Computed values

MgSnZn$_{2}$O$_{4}$ (P$\bar{4}$2m), uniaxially strained by +1.6% along [001], zero transverse strain
functional: mBJ
remark: doubtful
hole mass (harmonic mean over directions): 2.003 m_e